Simulation summary

Crystal, Symmetry, System, Theory, Remark, Result
tetragonal NiZnY2B2N2, "P-4m2, #115", -, HISS, -, density of states within about 0.2 eV of the Fermi level 0.255 states/eV per atom
MgHfIrGa, F-43m, -, MS0, -, density of states within about 0.2 eV of the Fermi level 0.403 states/eV per atom; mean Fermi velocity 4.707 10⁵ m/s
TaZrTi2N4, Pmm2, -, HSE12+SOC, -, density of states within about 0.2 eV of the Fermi level 0.316 states/eV per atom
tetragonal PdTa, "P4/nmm, #129", (001) plane strained biaxially by -1.5%, PBEsol+SOC, -, density of states within about 0.2 eV of the Fermi level 0.575 states/eV per atom
cubic InMo3, "Pm-3n, #223", -, HSE06, -, density of states within about 0.2 eV of the Fermi level 0.407 states/eV per atom; shear modulus (Hill average) 102.9 GPa; Young's modulus (Hill average) 269.4 GPa; elastic constant C11 425.7 GPa; elastic constant C12 139.8 GPa; elastic constant C44 82.36 GPa
Cs2RbCdF6, C2/m, -, LDA, -, density of states within about 0.2 eV of the Fermi level 0.863 states/eV per atom
cubic SnPd2Cu, "Fm-3m, #225", -, HSE06, -, density of states within about 0.2 eV of the Fermi level 0.301 states/eV per atom; mean Fermi velocity 11.67 10⁵ m/s
tetragonal AgLa3N3, "P4/mmm, #123", -, HSEsol, -, density of states within about 0.2 eV of the Fermi level 0.272 states/eV per atom
L12 Pd3Ti, -, (001) plane strained biaxially by +1%, r²SCAN, -, "density of states within about 0.2 eV of the Fermi level 0.520 states/eV per atom; mean Fermi velocity 2.235 10⁵ m/s; energy relative to the unstrained cell 2.338 meV/atom; mean in-plane stress, positive in tension 2.519 GPa"
cubic GaLa3O, "Pm-3m, #221", -, mBEEF, -, density of states within about 0.2 eV of the Fermi level 0.615 states/eV per atom
cubic InPdRuMg, "F-43m, #216", (111) plane strained biaxially by -1.6%, HSE06, -, "density of states within about 0.2 eV of the Fermi level 0.302 states/eV per atom; mean Fermi velocity 7.744 10⁵ m/s; energy relative to the unstrained cell 8.099 meV/atom; mean in-plane stress, positive in tension -5.177 GPa"
tetragonal ordered Sn0.3Si0.7, "I-4m2, #119", -, LDA, -, density of states within about 0.2 eV of the Fermi level 0.142 states/eV per atom
NbAl3, P4/mmm, -, r²SCAN, -, "density of states within about 0.2 eV of the Fermi level 0.411 states/eV per atom; mean Fermi velocity 6.116 10⁵ m/s; Drude plasma energy (mean over directions) 6.030 eV; Drude plasma energy (in the basal plane) 6.384 eV; Drude plasma energy (along c) 5.253 eV; resistivity times mean free path, ρλ (mean over directions) 10.34 10⁻¹⁶ Ω m²"
Cu3Au-type NiPt3, -, -, LDA, doubtful, density of states within about 0.2 eV of the Fermi level 1.668 states/eV per atom; mean Fermi velocity 2.831 10⁵ m/s; spin polarisation near the Fermi level -41.18 %
Ti5Ru, Cmmm, "+3% uniaxial strain along [100], other dimensions held", r2SCAN+SOC, -, "density of states within about 0.2 eV of the Fermi level 1.144 states/eV per atom; energy relative to the unstrained cell 10.01 meV/atom; uniaxial stress, positive in tension 6.507 GPa"
cubic GaNiFeMn, "F-43m, #216", at 2.5 GPa, PBEsol, -, density of states within about 0.2 eV of the Fermi level 0.620 states/eV per atom; mean Fermi velocity 1.604 10⁵ m/s; spin polarisation near the Fermi level 83.08 %; largest spin moment on one atom 2.699 μB
orthorhombic InLa2Si, "Amm2, #38", -, BEEF-vdW, -, density of states within about 0.2 eV of the Fermi level 1.048 states/eV per atom; mean Fermi velocity 2.137 10⁵ m/s
trigonal WNbSiC3, "P3m1, #156", -, HSE06, -, density of states within about 0.2 eV of the Fermi level 0.287 states/eV per atom; shear modulus (Hill average) 94.55 GPa; Young's modulus (Hill average) 250.2 GPa; elastic constant C11 402.7 GPa; elastic constant C12 131.8 GPa; elastic constant C13 151.2 GPa
Ga2AlP2As, P-3m1, at 6 GPa, optB88-vdW, -, density of states within about 0.2 eV of the Fermi level 0.440 states/eV per atom
monoclinic TaZrC, "P21/m, #11", -, HSE06, -, density of states within about 0.2 eV of the Fermi level 0.495 states/eV per atom
Pt2AuCu, P4/mmm, on the lattice of Ni2AuCu, PBEsol, -, density of states within about 0.2 eV of the Fermi level 0.708 states/eV per atom; mean Fermi velocity 5.204 10⁵ m/s
hexagonal AuTi4AsN2, "P-6m2, #187", -, LDA, -, density of states within about 0.2 eV of the Fermi level 0.479 states/eV per atom
NbMo5PtCu, Pmm2, -, r2SCAN+SOC, -, density of states within about 0.2 eV of the Fermi level 1.004 states/eV per atom
trigonal Ga2Li2ScCa, "P-3m1, #164", at the lattice parameters of CaScCu2Ga2, PBEsol, -, density of states within about 0.2 eV of the Fermi level 0.601 states/eV per atom
orthorhombic TaHf3N4, "Pmm2, #25", uniaxial [100] strain of +2.25%, PBEsol, -, "density of states within about 0.2 eV of the Fermi level 0.304 states/eV per atom; energy relative to the unstrained cell 8.511 meV/atom; uniaxial stress, positive in tension 10.67 GPa"
HfFeIrTl, F-43m, -, TM, -, density of states within about 0.2 eV of the Fermi level 0.307 states/eV per atom; mean Fermi velocity 2.243 10⁵ m/s
trigonal Ge3S2Se2Te2, "P3m1, #156", at the lattice parameters of Hf3S2Se2Te2, r2SCAN+rVV10, -, density of states within about 0.2 eV of the Fermi level 0.380 states/eV per atom
tetragonal zirconium monosulfide, "P4/nmm, #129", -, HSE06, -, density of states within about 0.2 eV of the Fermi level 0.558 states/eV per atom
hexagonal yttrium dialuminide, "P6/mmm, #191", (0001) plane strained biaxially by +1%, LDA, -, "density of states within about 0.2 eV of the Fermi level 0.401 states/eV per atom; mean Fermi velocity 5.713 10⁵ m/s; mean in-plane stress, positive in tension 1.606 GPa"
monoclinic ordered Mg0.5Hg0.5GeTe2, "P2/m, #10", at the lattice parameters of MgSn2HgTe4, r²SCAN, -, density of states within about 0.2 eV of the Fermi level 0.247 states/eV per atom
Ba2As, I4/mmm, +1.5% biaxial strain in the (100) plane, optB88-vdW, -, density of states within about 0.2 eV of the Fermi level 0.611 states/eV per atom
trigonal SnZnAu2Mg, "P3m1, #156", at the lattice parameters of MgAu2ZnAl, optB88-vdW, -, density of states within about 0.2 eV of the Fermi level 0.180 states/eV per atom